Calculated properties

Calculations on the gas-phase protolysis Rh(C2H4)2(acac) + HBr → Rh(C2H4)2Br + Hacac (Hacac: acetylacetone (enol), acac: acetylacetonate) with ωB97X-D3(BJ) yield a newly formed Rh–Br bond distance in product 1 of 2.40 Å, a Mayer bond order of the new Rh-Br bond in the first product of 0.84, a q_Rh (Hirshfeld, product 1) of 0.36 e, a H-O distance (new bond, second product) of 1.01 Å and a MBO(H–O) for the new bond in the second product of 0.86.